Simulation summary

Formula & Case & Theory & Remark & Dissolution energy of bixbyite Y₂O₃ and H₂O in the host, releasing monoclinic HfO₂ [eV per Y] & Doping-induced change in the vacuum level difference (dopant-side surface minus opposite surface) [eV] \\
\hline
vacuum-separated Hf₀.₅Zr₀.₅O₂ (1̄11) slab containing 6 cation layers and constructed from the monoclinic structure (space group P21/c) & Hf and Zr in alternate planes, bare, doped with 1 Y for Hf and 1 interstitial H per 44 Å² cell, dopants in the outermost cation layer & PBEsol on r2SCAN+rVV10 geometries & not checked against measurements & -1.518 & -0.90 \\